DFT results

Formula & Space group & System & Method & Remark & Result & observed \\
\hline
orthorhombic B₄Mn₂V & Immm, no. 71 & - & DFT-r2SCAN & - & RMS Fermi velocity v_F,rms 4.40 10⁵ m/s; ω_p²(majority spin) − ω_p²(minority spin) -0.9 eV² & - \\
tetragonal HfNiRh₆ & P4/mmm, no. 123 & - & DFT-r2SCAN & - & E_f -0.34 eV/atom & - \\
monoclinic O₃Sb₂ & P2₁, no. 4 & - & r2SCAN+rVV10 & - & E_f -1.43 eV/atom & Sb4O6 (senarmontite, Fd-3m): formation enthalpy = -344.3 kcal/mol (298 K) \\
rhombohedral AsCa₅Cl₇ & R3̄m, no. 166 & - & DFT-HSE06 & - & computed VBM–CBM gap 3.49 eV & - \\
orthorhombic Rb₂O₂·2H₂O & Immm, no. 71 & - & r2SCAN+rVV10 & - & density 3.31 g/cc; energy relative to competing phases 81 meV per atom; cohesive energy 3.42 eV/atom & - \\
rhombohedral Au₂Se & R3̄m, no. 166 & - & HSE06, on the structure from r2SCAN+rVV10, of the electrons alone, at long wavelengths & - & birefringence Δn calculated with HSE06 0.029; refractive index from the HSE06 hybrid functional 2.782 & - \\
cubic CuIrMgSn & F4̄3m, no. 216 & - & r2SCAN+rVV10, for the best-conducting or the mean polarisation & - & energy of the first plasmon for the polarisation of highest conductivity or averaged over polarisations 17.86 eV & - \\
cubic NiP₄Si₃ & P4̄3m, no. 215 & - & r2SCAN+rVV10 & without LO-TO splitting & ω_max(Γ) 509 cm^-1 & - \\
cubic AtCs & Fm3̄m, no. 225 & - & r2SCAN+rVV10 & - & magnetic moment 0.00 Bohr magnetons per atom & - \\
monoclinic Sb₂Ta & C2/m, no. 12 & wavelength: 633, thickness: 10 & PBE, for the best-conducting or the mean polarisation & - & energy of the first plasmon for the polarisation of highest conductivity or averaged over polarisations 17.48 eV & - \\
Na2CdSnSe4 & P2/m & - & PET-OMAD & - & thermal pressure coefficient at 300 K from a machine-learning potential 2.50 MPa/K & - \\
monoclinic I₂Sn & C2/m, no. 12 & - & DFT-r2SCAN & - & electron DOS mass 0.80 m₀; electron effective mass in the lightest direction 0.12 m₀; m*_e along the heaviest axis 3.38 m₀; vertical energy gap from the conduction band edge to the next band up 0.88 eV; m*_DOS,h 1.10 m₀; minimum eigenvalue of the hole effective-mass tensor 0.33 m₀ & - \\
rhombohedral NP₃Se₃ & R3, no. 146 & - & DD-RSH-CAM with spin-orbit coupling & - & computed VBM–CBM gap 2.39 eV & - \\
trigonal CaFO₃P & P3̄m1, no. 164 & - & DFT-r2SCAN & - & density 2.66 g/cc; cohesive energy 5.54 eV/atom & - \\
orthorhombic HoMnO₃ & - & element: O & harmonic phonons (r2SCAN, with PBEsol+U's Born charges) & - & RMS displacement of O along one axis at 0 K (r2SCAN) 0.0541 Å; RMS displacement of O along one axis at 298 K (r2SCAN) 0.075 Å & - \\
CsCdAuSe2 & Cmme & - & r2SCAN+rVV10 & - & density 6.62 g/cc; energy relative to competing phases -20 meV per atom; cohesive energy 3.11 eV/atom & - \\
Zr2Tc3Mn & R-3m & - & DFT-r2SCAN & - & density 8.72 g/cc; energy relative to competing phases 7 meV per atom; cohesive energy 5.92 eV/atom; density of states at the Fermi energy 0.66 per eV per atom & - \\
rhombohedral NaOTl & R3̄m, no. 166 & - & DFT-r2SCAN & - & electron effective mass 0.30 m₀ & - \\
Cs2GeI2Br2 & Fmm2 & - & r2SCAN+rVV10 & - & E_f -1.34 eV/atom & - \\
tetragonal F₄OSnTi & P4, no. 75 & - & DFT-r2SCAN & - & magnetic moment 0.00 Bohr magnetons per atom & - \\
triclinic Cu₂LiNaO₄ & P1̄, no. 2 & - & DFT-r2SCAN & - & E_f -1.19 eV/atom & - \\
orthorhombic CrF₈Hg & Cmmm, no. 65 & - & DFT-HSE06 & - & computed VBM–CBM gap 1.06 eV & - \\
orthorhombic Br₃InMg & Cmcm, no. 63 & - & r2SCAN+rVV10 & - & E_f -1.31 eV/atom & - \\
monoclinic La₂SnTe₅Tl₂ & Cm, no. 8 & - & r2SCAN+rVV10 & - & low-frequency dielectric constant 26.6 & - \\
TlCuMnSe2 & I-4m2 & - & DFT-r2SCAN & - & magnetic moment 0.00 Bohr magnetons per atom & - \\
hexagonal Br₃CsSc & P6₃/mmc, no. 194 & - & r2SCAN+rVV10 & - & lowest principal plasma energy 0.81 eV; flat-surface solar absorptance 80 %; localised surface plasmon Q factor (−ε_1/ε_2) for 633 nm light 0.00; R(633 nm) 6 % & - \\
trigonal AsBiGeO₆ & P312, no. 149 & - & DFT-r2SCAN & - & electron DOS mass 0.44 m₀; electron effective mass in the lightest direction 0.39 m₀; m*_e along the heaviest axis 0.64 m₀; vertical energy gap from the conduction band edge to the next band up 1.38 eV; m*_DOS,h 0.99 m₀; minimum eigenvalue of the hole effective-mass tensor 0.43 m₀ & - \\
Heusler Co2TiAl & Fm-3m & - & DFT-r2SCAN & - & electron group velocity at the Fermi surface 5.48 10⁵ m/s & - \\
Li2BeF4 & I-42m & - & r2SCAN+rVV10 & - & density 2.23 g/cc; cohesive energy 4.86 eV/atom & - \\
tetragonal Al₃GeMg & P4/nmm, no. 129 & - & DFT-r2SCAN & - & flat-surface solar absorptance 26 %; localised surface plasmon Q factor (−ε_1/ε_2) for 250 nm light 2.78; R(250 nm) 82 %; daylight transmittance at a film thickness of 10 nm 6 % & - \\
monoclinic GaI₄Li & Pc, no. 7 & - & r2SCAN+rVV10 & - & density 4.25 g/cc; cohesive energy 2.58 eV/atom & - \\
orthorhombic Mo₃Te₃Tl₂ & Cmcm, no. 63 & - & r2SCAN+rVV10 & - & magnetic moment 0.00 Bohr magnetons per atom & - \\